DFT results

formula, case, functional, relative energy E_rel of the second-lowest vs. the lowest electronic configuration found at 2.2 Å [eV]
isolated neutral S–La atom pair, putative electronic ground state, scalar-relativistic r²SCAN, 0.58